Computed values

[r2SCAN] SnCuYSe₃ in #11: electron mass (along b) = 0.34 m_e, electron mass (at 13° from a) = 0.68 m_e, electron mass (at 13° from the normal to the ab plane) = 1.2 m_e
[r2SCAN+rVV10] YOAt in #129: electron mass (in the ab plane) = 2.3 m_e, electron mass (along c) = 0.96 m_e